Compound  Symmetry  Case  Functional  Remark  Result  experimental value
Ga2RuO5  C2/m, #12  -  DFT-r2SCAN  -  calculated density 5.47 g/cm³; decomposition energy (negative if stable) 83 meV/atom; atomization energy per atom 4.94 eV atom⁻¹  -
Ni3IrO5  Pmn21  -  r2SCAN+U  -  maximum local magnetic moment 1.67 Bohr magnetons; energy advantage of parallel spin alignment over the best alternative arrangement -95 meV per magnetic atom  -
TiO2 (titanium(IV) oxide)  I-42d, #122  -  DFT-r2SCAN  -  modulus of rigidity 24 GPa; modulus of elasticity 67 GPa  TiO2 (phase not stated): shear modulus 111 GPa; TiO2 (rutile, P42/mnm): Young's modulus 283 GPa (ceramic)
ThZr2Fe9  R-3m, #166  -  DFT-r2SCAN  -  bulk modulus B 137 GPa  -
beta-tellurium(IV) oxide  -  spin-restricted  r2SCAN+rVV10  -  calculated density 5.80 g/cm³; atomization energy per atom 3.85 eV atom⁻¹  TeO2 (P41212): cohesive energy 3.57 eV per atom (heats of formation); TeO2 (orthorhombic, Pbca): density 5.9 g/cm³ (298 K)
SmFe4Al8  P1, #1  -  DFT-r2SCAN  4f moments left out; the magnetic order is undecided  net magnetization 0.00 μ_B/atom  -
Bi2Se  P-3m1, #164  -  r2SCAN+rVV10  -  calculated density 8.67 g/cm³; decomposition energy (negative if stable) 6 meV/atom; atomization energy per atom 2.84 eV atom⁻¹; D(EF) 0.05 per eV per atom  -
AgCuSe3  C2/c, #15  -  DFT-r2SCAN  -  heat of formation -0.02 eV atom⁻¹  -
CrCo3Ga8  P4/mmm  -  DFT-r2SCAN  -  calculated density 7.46 g/cm³; atomization energy per atom 3.49 eV atom⁻¹; D(EF) 0.284 per eV per atom  -
NaCa5MgNi3O12  C2, #5  -  DFT-r2SCAN  -  net magnetization 0.00 μ_B/atom  -
Mg7Ga4  P-6m2, #187  -  DFT-r2SCAN  -  heat of formation -0.14 eV atom⁻¹  -
Nb2V5O10  P-1, #2  -  DFT-r2SCAN  -  net moment per magnetic atom from an unconstrained noncollinear calculation 0.00 Bohr magnetons  -
Sc2GaO4  C2/m  -  DFT-r2SCAN  -  net magnetization 0.00 μ_B/atom  -
Ge2TaO6  Pc, #7  -  DFT-r2SCAN  -  heat of formation -1.38 eV atom⁻¹  -
CaFe2O4-type magnesium aluminium oxide  -  -  DFT-r2SCAN  -  net magnetization 0.00 μ_B/atom  -
Al2IrO6  P4_2/mnm, #136  -  DFT-r2SCAN  -  bulk modulus B 244 GPa  -
CuAl2PN4  I-42m  -  r2SCAN, from the elastic constants  -  longitudinal sound velocity vl (polycrystalline average) 9.42 km s⁻¹; transverse elastic wave velocity vt of the polycrystalline material 5.29 km s⁻¹; Debye characteristic temperature from elastic data 806 K  -
NaBaSb  P-62m, #189  -  r2SCAN+rVV10  -  calculated direct gap Eg^dir 1.12 eV  -
Rb3NbTe4  I-43m, #217  -  r2SCAN+rVV10  -  net magnetization 0.00 μ_B/atom  -
YRhGe  Pnma, #62  -  r2SCAN+rVV10  -  net magnetization 0.00 μ_B/atom  -
Ti4RuGe  P3m1  -  DFT-r2SCAN  -  heat of formation -0.57 eV atom⁻¹  -
MoMn2Co3B3  Pmma, #51  -  DFT-r2SCAN  -  maximum local magnetic moment 2.96 Bohr magnetons; magnetization 1.33 T; magnitude of the spin polarisation P at the Fermi energy 48 %; energy advantage of parallel spin alignment over the best alternative arrangement 55 meV per magnetic atom  -
MoO  P-4m2  -  r2SCAN+U  -  maximum local magnetic moment 1.67 Bohr magnetons; magnetization 0.00 T; magnitude of the spin polarisation P at the Fermi energy 0.00 %; energy advantage of parallel spin alignment over the best alternative arrangement -246 meV per magnetic atom  -
GaGe2Sb  I-42d  -  r2SCAN+rVV10  -  volume 25.7 Å³/atom  -